DFT results

Q: What does r2SCAN (VASP, four layers) give for O on Tc–Cu–Tc(0001)?
A: The E_ads(O) at 1/4 ML is -4.00 eV and the work function shift at 1/4 ML coverage is -0.09 eV.

Task: estimate the the mean of r2SCAN and BEEF-vdW result for oxygen adsorbed on Ni(111) strained by -2.5%.
Answer: E_ads(O) at 1/4 ML -2.25 eV, differential O adsorption energy from 1/4 to 1/2 ML -1.09 eV, ΔE_ads(O, 1/2 → 1 ML) 0.58 eV, work function shift at 1/4 ML coverage 0.94 eV, surface-normal vibrational wavenumber of O at 1/4 ML 529 cm-1 and surface–subsurface layer swap energy with adsorbed O 0.00 eV per atom

Task: estimate the HSE06 (our DFT code, free layers: 2, k points: 12, layers: 4) result for oxygen adsorbed on Rh(111) strained by +3%.
Answer: E_ads(O) at 1/4 ML -2.02 eV and work function shift at 1/4 ML coverage 0.64 eV

Task: estimate the the mean of r2SCAN and BEEF-vdW result for oxygen adsorbed on a single atomic layer of iridium over platinum on osmium (0001).
Answer: E_ads(O) at 1/4 ML -2.04 eV, differential O adsorption energy from 1/4 to 1/2 ML -1.50 eV, ΔE_ads(O, 1/2 → 1 ML) -0.45 eV, work function shift at 1/4 ML coverage 0.16 eV, surface-normal vibrational wavenumber of O at 1/4 ML 514 cm-1 and surface–subsurface layer swap energy with adsorbed O -0.023 eV per atom

Q: What does r2SCAN (VASP) give for atomic oxygen on the Au(111) surface?
A: The E_ads(O) at 1/4 ML is -0.07 eV and the work function shift at 1/4 ML coverage is 0.46 eV.

Q: What does RPA (VASP) give for oxygen adsorbed on a single atomic layer of technetium on palladium (111) subjected to +2% strain?
A: The E_ads(O) at 1/4 ML is -3.76 eV.

Task: estimate the HSE06 (our DFT code, free layers: 2, layers: 4) result for oxygen adsorbed on a single atomic layer of technetium on iridium (111) subjected to +4% strain.
Answer: E_ads(O) at 1/4 ML -4.21 eV, differential O adsorption energy from 1/4 to 1/2 ML -3.60 eV and work function shift at 1/4 ML coverage 0.05 eV

Q: What does the mean of r2SCAN and BEEF-vdW give for oxygen on a monolayer of Rh on Ir on Au(111) at +1% strain?
A: The E_ads(O) at 1/4 ML is -2.35 eV, the differential O adsorption energy from 1/4 to 1/2 ML is -1.98 eV and the surface–subsurface layer swap energy with adsorbed O is -0.13 eV per atom.

Task: estimate the BEEF-vdW (VASP) result for oxygen on a monolayer of Pt on Pt on Pd(111) at +1% strain.
Answer: E_ads(O) at 1/4 ML -0.99 eV and surface-normal vibrational wavenumber of O at 1/4 ML 435 cm-1

Q: What does PET-MAD (a learned potential) give for oxygen adsorbed on a single atomic layer of osmium on platinum (111) subjected to +8.95% strain?
A: The E_ads(O) at 1/4 ML is -5.73 eV, the differential O adsorption energy from 1/4 to 1/2 ML is -4.07 eV, the ΔE_ads(O, 1/2 → 1 ML) is -2.30 eV and the surface-normal vibrational wavenumber of O at 1/4 ML is 379 cm-1.

Task: estimate the r2SCAN (our DFT code) result for oxygen adsorbed on a single atomic layer of iridium on platinum (111) subjected to -3% strain.
Answer: E_ads(O) at 1/4 ML -2.11 eV and differential O adsorption energy from 1/4 to 1/2 ML -1.75 eV

Q: What does PET-MAD (a learned potential) give for oxygen adsorbed on a single atomic layer of aluminum on niobium (110) subjected to -3% strain?
A: The E_ads(O) at 1/4 ML is -5.50 eV, the differential O adsorption energy from 1/4 to 1/2 ML is -5.44 eV, the ΔE_ads(O, 1/2 → 1 ML) is -6.09 eV and the surface-normal vibrational wavenumber of O at 1/4 ML is 353 cm-1.